Computed values

Within HSE06+rVV10 on r2SCAN+rVV10 geometries, Ca adatom on free-standing 1L 1H-MoTe2 with one top-face Te atom exchanged for O (remark: not checked against measurements) is found to have a barrier to pass through the sheet from where it lands (from above) of 3.36 eV and a barrier to pass through the sheet from where it lands (from below) of 1.66 eV. Within r2SCAN-D4//ωB97X-D3(BJ), the reactant complex of the gas-phase ligand exchange Sc(Me-amd)Cp2 + AlH3 → ScHCp2 + AlH2(Me-amd) (singlet; Me-amd: N,N'-dimethylacetamidinate) (remark: not checked against measurements) is found to have an enthalpy at 298 K relative to the separated reactants of -102.1 kJ/mol. A vacancy–Be defect pair (V_Ga–Be_Ga) in hexagonal GaN (total spin moment of 2 μB in the 0 charge state and 3 μB in the -1 charge state) was studied in r2SCAN meta-GGA (remark: the same atoms are lower as another defect; may be a broken-symmetry spin state; the spin is unsure; this method missed its lab check), where its transition level above valence band (0/-1) equals 0.43 eV and its transition level below conduction band (0/-1) equals 1.94 eV. A C atom (bonded to H and 2 C; one of 2 alike) of intact adsorbed pyridine on bare 4H-SiC(11-20) (coverage 0.93 per nm²) was studied in r2SCAN+rVV10, where its bond length C-H equals 1.08 Å, its shortest bond length C-C equals 1.33 Å, its longest bond length C-C equals 1.50 Å and its height above the adsorbate-free surface's top heavy atom equals 2.5 Å. the aqueous conversion of [Co(C2H2N3)(C2H3N3)(H2O)4]⁺ (octahedral, quartet, ligand bound by 2 ring N, protonated at ring N) to [Co(C2H3N3)2(OH)(H2O)]⁺ (tetrahedral, quartet, ligand bound by 2 ring N, protonated at ring N ×2) (balanced by liquid water; ligand, in any protonation state: 1,2,4-triazole) was studied in r2SCAN-D4/SMD//B3LYP-D4 with no outer waters (remark: not checked against measurements), where its standard Gibbs energy change at 25 °C equals 15.5 kJ/mol. An O atom (bonded to 4 In at 2.07 to 2.28 Å) in amorphous multicomponent oxide with In, Ga and Zn cations in a mole ratio of 3:1:1 (pristine, quenched model 8) was studied in r2SCAN with semicore states (remark: such values missed their lab check; a learned potential made the glass), where its quadrupole coupling C_Q of ¹⁷O equals -2.85 MHz. Within DD-RSH-CAM, H at an interstitial site (H_i) in zinc blende CdTe is found to have a distance from the H atom to its nearest neighbour, Te (charge +1) of 1.66 Å and a distance from the H atom to its nearest neighbour, Cd (charge -1) of 1.97 Å. the reaction Ni(CH2CHCH2)(Cp)* → Ni(CH2CHCH)(Cp)* + H* on Ni-terminated δ-Ni2Si(100) (axes b < a < c) precovered with 7.6 H per nm² (1.05 nm² surface supercell) was studied in harmonic transition-state theory on r2SCAN+rVV10//rev-vdW-DF2 (remark: the same calculation in rev-vdW-DF2 missed its lab check on clean surfaces' barriers; the barrier may be too high, as the path starts above the reactants' lowest state; the layer rearranges into a higher form than its reference, and a lower one may exist; may be too fast, as any rise to the separated fragments isn't counted), where its log10 of the reaction probability per collision from the gas (300 °C, if the layer doesn't block it) equals 0.0. The band of the skeletal bend at CH bonded to two C, Ir and Pt (the higher in wavenumber of 2 such; one mode per cell) at the reacting site after the step Pt(MeCp)Me3 → C9H15Pt* + H* (Pt(MeCp)Me3 dissociates at a C-H bond of the ring's methyl) on adsorbate-free Ir(111) (1.0 nm² supercell) was studied in GGA-PBEsol (remark: such values missed their lab check in r2SCAN+rVV10; the product may have lower forms), where its harmonic wavenumber equals 871 cm-1. solid Pt(cod)(Me)Br (molecular crystal, space group P212121, 4 formula units per primitive cell) was studied in PBE0-D4//rev-vdW-DF2 (remark: the same calculation in rev-vdW-DF2 missed its lab check on differences between like compounds), where its static sublimation energy (no vibrations) equals 107.5 kJ/mol, its sublimation enthalpy at 298 K equals 104.0 kJ/mol and its D4 dispersion part of the static sublimation energy equals 97.0 kJ/mol. A Cl atom (bonded to Mo; one of 2 alike) of intact adsorbed MoOCl4 on hydroxylated m-ZrO2(-111) at a bridging OH coverage of 4.5 nm⁻² (0.75 nm⁻² coverage) was studied in HSE06 ΔSCF on r2SCAN+rVV10 geometries (remark: not checked against measurements; a bond of the surface opens), where its core-level Cl 2p3/2 binding-energy shift (relative to Cl bonded to Mo in gaseous MoOCl4) equals -2.92 eV. the reactant complex of the gas-phase abstraction Hf(N(CH3)2)3Cp + CH3 → Hf(CH3NCH2)(N(CH3)2)2Cp + CH4 (total electron spin 1/2) was studied in ωB97X-D3(BJ), where its C-H distance (bond that the reaction breaks) equals 1.11 Å, its C-H Mayer bond order (bond that the reaction breaks) equals 0.95, its C-H distance (bond that the reaction forms) equals 3.07 Å and its C-H Mayer bond order (bond that the reaction forms) equals 0.00. Within binary-encounter-Bethe (BEB) theory on Hartree-Fock orbitals with an ωB97M-V threshold, gaseous TaF2Cl3 (name: trichlorodifluorotantalum) (remark: not checked against measurements) is found to have a total electron-impact ionization cross section at 15 eV of 0.713 Å². An O atom (bonded to 3 In; 3.48 Å from the defect) at an O vacancy holding one H (charge -1; as H on metal; the missing O was bonded to 1 In, 1 Ga and 1 Zn; nearest metals Ga at 1.5 Å, In at 1.9 Å, Zn at 2.4 Å, Ga at 3.4 Å and Ga at 3.6 Å) in amorphous multicomponent oxide with In, Ga and Zn cations in a mole ratio of 2:1:1 was studied in LAK on r2SCAN geometries (remark: such values missed their lab check; a learned potential made the glass; it may ionize in a larger cell; metals trap two of the electrons, and in HSE06 such forms are almost never as stable as charge +1), where its quadrupole coupling C_Q of ¹⁷O equals 3.31 MHz. the reaction 1/2 [Cu(Me-amd)]2(g) + [Al(CH3)2Cl]2(g) → Cu(s) + Al(Me-amd)Cl2(g) + Al(CH3)3(g) + CH3(g) (Me-amd: N,N'-dimethylacetamidinate) was studied in rev-vdW-DF2 (remark: this method missed its lab check, putting depositions too far uphill), where its electronic reaction energy equals 1.17 eV, its reaction free energy with each gas at 1 bar (200 °C) equals -0.24 eV, its reaction free energy with each gas at 1 bar (300 °C) equals -0.51 eV and its reaction free energy with each gas at 1 bar (400 °C) equals -0.77 eV. The ligand transfer F* + Zn(C2H5)2 → C2H5* + ZnF(C2H5), which hands C2H5 to a top Al atom (originally bonded to 3 O and 3 F) on fluorinated α-Al2O3(0001), with 15.3 F per nm² (1.37 nm² cell) was studied in RPBE//r2SCAN+rVV10 (remark: r2SCAN+rVV10 missed its lab check on barriers), where its activation barrier (from the adsorbed state) equals 1.88 eV, its transition-state energy (relative to the separated reactants) equals 2.14 eV, its reverse barrier (from the adsorbed products) equals 0.58 eV and its overall barrier (largest rise from any state to a later one, desorption included) equals 2.20 eV. Within ωB97M-V//ωB97X-D3(BJ), the gas-phase protolysis Al(CH3)2Cl + CH3CH2OH → Al(CH3CH2O)(CH3)Cl + CH4 is found to have a reaction enthalpy at 298 K of -140.1 kJ/mol, a Gibbs energy of reaction at 100 °C and 1 bar of -128.5 kJ/mol, a Gibbs energy of reaction at 200 °C and 1 bar of -124.8 kJ/mol, a Gibbs energy of reaction at 300 °C and 1 bar of -120.9 kJ/mol and a Gibbs energy of reaction at 400 °C and 1 bar of -116.8 kJ/mol. A C atom (bonded to 2 C and N) of intact adsorbed aniline on bare Si(111), with adatoms and rest atoms (2×2) (coverage 0.65 per nm²) was studied in r2SCAN ΔSCF on r2SCAN+rVV10 geometries (remark: the real surface's full reconstruction is left out), where its core-level C 1s binding energy (from the vacuum level of the adsorbate-free surface, calibrated to one measured line) equals 290.10 eV. Within r2SCAN+rVV10//rev-vdW-DF2, the reaction H2* + Br* → HBr* + H* on Mo/Si-terminated tetragonal MoSi2(110) (remark: the same calculation in rev-vdW-DF2 missed its lab check; the top lies below the separated reactants or products) is found to have an activation barrier from the separately adsorbed reactants of 1.46 eV. the step H2O* + I* → HI* + OH* on Mo(321) with a preadsorbed I coverage of 6.3 nm⁻² (1.11 nm² surface supercell) was studied in harmonic transition-state theory on r2SCAN+rVV10//rev-vdW-DF2 (remark: the same calculation in rev-vdW-DF2 missed its lab check on clean surfaces' barriers), where its log10 of the forward rate constant in s⁻¹ (200 °C, per site at unit coverages) equals -3.6, its log10 of the forward rate constant in s⁻¹ (300 °C, per site at unit coverages) equals -0.9 and its log10 of the forward rate constant in s⁻¹ (400 °C, per site at unit coverages) equals 1.0. Within r2SCAN meta-GGA, a free-standing [100] nanowire (d = 2.05 nm) of P1 Ta1 (#109) (70-atom Ta35P35 repeat unit, axial transport at 300 K, atomic-sphere projection) (remark: partly reconstructed from the ideal cut; magnetic here, unlike the bulk, perhaps spuriously; another spin state competes; the k-mesh may miscount a channel) is found to have a share of the ballistic conductance (on the undercoordinated atoms) of 59.0 %. Within HISS, a Sn atom occupying a Zn lattice site (Sn_Zn) in zinc blende ZnSe (#216) (total spin moment of 0 μB in the +2 charge state and 1 μB in the +1 charge state) is found to have a mass-weighted displacement ΔQ between the charge states (+2/+1) of 3.09 amu^½ Å and a largest displacement of an atom between the charge states (+2/+1) of 0.14 Å. the gas-phase oxidative addition Ir(CH2CHCH2)(CO)3 + N2H4 → Ir(CH2CHCH2)(NH2)2(CO)3 was studied in ωB97M-V//ωB97X-D3(BJ) (remark: this method missed its lab check on activation energies), where its activation enthalpy at 298 K (from separated reactants, singlet path) equals 246.2 kJ/mol. Si:Ti (Fd-3m, 3.12 at.% substitutional, N_Ti = 1.5×10²¹ cm⁻³) (periodic charge-neutral doping, pristine r2SCAN lattice constants) was studied in r2SCAN meta-GGA (remark: not checked against measurements), where its calculated change in the band gap from the dopants' lattice strain alone equals 0.025 eV.